First-principles data

[HSE06] SrSnF6 (R-3): calculated E_gap = 7.33 eV
[r2SCAN] Pr2SiO4Te (P2_1/c): B0 = 83 GPa
[r²SCAN+U] Ba8Co5Ge7O28 (P1): rigidity modulus = 33 GPa, elastic modulus = 88 GPa
[r2SCAN] Ni5Be6 (Immm), (001) surface, no spin: surface energy σ = 2.38 J m-2
[r2SCAN] InTaO3 (Fd-3m): magnetization M = 0.00 μB/atom
[r2SCAN] Tl5Ga11O24 (I4_122), spin-unpolarized: calculated direct gap Eg^dir = 1.16 eV
[r2SCAN] RhPt6Ge (I-42m): magnetization M = 0.00 μB/atom
[r²SCAN+rVV10] CsThCuPo3 (P21/m): rigidity modulus = 12 GPa, elastic modulus = 29 GPa
[r2SCAN] RuIr2Zn9 (R-3m) (remark: the magnetic order is undecided): largest atomic magnetic moment = 0.17 μ_B, magnetization = 0.01 T, abs(P(EF)) = 1 %, magnetic energy difference ΔE = E_other − EFM (lowest-energy other order) = 1 meV per magnetic atom
[r2SCAN] Zr4Fe3RuGe4 (P-42m): B0 = 151 GPa
[r2SCAN] LaNb3O9 (Pnma): theoretical density = 5.88 g/cm^3, energy above the lowest-energy combination of other phases = 0 meV per atom, cohesive energy of the solid = 6.89 eV/atom
[r2SCAN] KHf2S4 (P2_1/m): theoretical density = 4.91 g/cm^3, cohesive energy of the solid = 5.46 eV/atom, DOS at EF = 0.318 per eV per atom